Simulation summary

Pt on Al's site in wurtzite AlN (P63mc) (charge -2, spin 1/2, about C1 symmetry, nucleus: Al with 4 N at 1.88 to 1.89 Å, 5.08 Å from the atom with the most spin) was studied in r2SCAN on HSE06 geometries, where its quadrupole coupling constant CQ(²⁷Al) equals 0.18 MHz and its spin density integrated over the atom's Voronoi cell equals 0.004 electrons.